* reaction IrCp(CO)2* → Ir(cyclo[CCHCHCHCH])(CO)2* + H* on Si-terminated IrSi(011) (axes b < a < c): harmonic transition-state theory on optB88-vdW//rev-vdW-DF2 (remark: the same calculation in rev-vdW-DF2 missed its lab check on barriers) log10 of the forward rate constant in s⁻¹ (200 °C) 6.4, log10 of the forward rate constant in s⁻¹ (300 °C) 7.7, log10 of the forward rate constant in s⁻¹ (400 °C) 8.7, log10 of the backward rate constant in s⁻¹ (300 °C, per site at unit coverages) 2.9, log10 of the reaction probability per collision from the gas (300 °C) 0.0
* the reaction COH* → CO* + H* on Si-terminated hexagonal MoSi2(10-11): harmonic transition-state theory on r²SCAN+rVV10//rev-vdW-DF2 (remark: the same calculation in rev-vdW-DF2 missed its lab check on barriers) log10 of the forward rate constant in s⁻¹ (200 °C) 5.2, log10 of the forward rate constant in s⁻¹ (300 °C) 6.5, log10 of the forward rate constant in s⁻¹ (400 °C) 7.5, log10 of the backward rate constant in s⁻¹ (300 °C, per site at unit coverages) -4.0
* reaction Nb(CO)* → Nb* + CO* on Si-terminated NbSi2(10-12): harmonic transition-state theory on r²SCAN+rVV10//rev-vdW-DF2 (remark: the same calculation in rev-vdW-DF2 missed its lab check on barriers; the surface itself rearranges) log10 of the forward rate constant in s⁻¹ (200 °C) 4.0, log10 of the forward rate constant in s⁻¹ (300 °C) 5.7, log10 of the forward rate constant in s⁻¹ (400 °C) 6.9, log10 of the backward rate constant in s⁻¹ (300 °C, per site at unit coverages) 7.5
* the reaction Ir(C2H4)2(Cp)* + O* → Ir(cyclo[CCHCHCHCH])(C2H4)2* + OH* on Ir(111): harmonic transition-state theory on rev-vdW-DF2 (remark: this method missed its lab check on barriers; a lower path, on which other bonds change too, may exist) log10 of the forward rate constant in s⁻¹ (200 °C, per site at unit coverages) 6.6, log10 of the forward rate constant in s⁻¹ (300 °C, per site at unit coverages) 7.8, log10 of the forward rate constant in s⁻¹ (400 °C, per site at unit coverages) 8.5, log10 of the backward rate constant in s⁻¹ (300 °C, per site at unit coverages) -13.2
* *SiHBr3 → *SiBr3 + *H on TaSi2(10-12) (Si-terminated): harmonic transition-state theory on RPBE//rev-vdW-DF2 (remark: the saddle is mainly another motion than the bond's breaking; the reactant is unbound in this method, so this means little) log10 of the forward rate constant in s⁻¹ (200 °C) 10.6, log10 of the forward rate constant in s⁻¹ (300 °C) 10.9, log10 of the forward rate constant in s⁻¹ (400 °C) 11.1
* *Ti(NH)Cl2 + *H → *Ti(NH)Cl + *HCl on the mixed N/Ti-terminated TiN(100) surface: harmonic transition-state theory on r²SCAN+rVV10//rev-vdW-DF2 (remark: the same calculation in rev-vdW-DF2 missed its lab check on barriers; the path may rise further; a much lower path may exist; only an estimate, as no saddle converged; a reactant or product has no intact minimum) log10 of the forward rate constant in s⁻¹ (200 °C, per site at unit coverages) -17.9, log10 of the forward rate constant in s⁻¹ (300 °C, per site at unit coverages) -12.8, log10 of the forward rate constant in s⁻¹ (400 °C, per site at unit coverages) -9.1
* reaction Rh(MeCp)(chd)* → Rh(cyclo[CH2CHCHCHCHCH])(MeCp)* + H* on Rh(111), chd: 1,3-cyclohexadiene: harmonic transition-state theory on optB88-vdW//rev-vdW-DF2 (remark: the same calculation in rev-vdW-DF2 missed its lab check on barriers) log10 of the forward rate constant in s⁻¹ (200 °C) 6.1, log10 of the forward rate constant in s⁻¹ (300 °C) 7.3, log10 of the forward rate constant in s⁻¹ (400 °C) 8.1, log10 of the backward rate constant in s⁻¹ (300 °C, per site at unit coverages) -11.9, log10 of the reaction probability per collision from the gas (300 °C) 0.0
* the reaction Mo((CH3)3CN)2(N(CH3)2)2* → Mo((CH3)3CN)2(N(CH3)2)* + N(CH3)2* on Mo/N-terminated β-Mo2N(001): harmonic transition-state theory on r²SCAN+rVV10//rev-vdW-DF2 (remark: the same calculation in rev-vdW-DF2 missed its lab check on barriers; the program warned about an electronic state) log10 of the forward rate constant in s⁻¹ (200 °C) 5.4, log10 of the forward rate constant in s⁻¹ (300 °C) 6.8, log10 of the forward rate constant in s⁻¹ (400 °C) 7.9, log10 of the backward rate constant in s⁻¹ (300 °C, per site at unit coverages) 4.8, log10 of the reaction probability per collision from the gas (300 °C) 0.0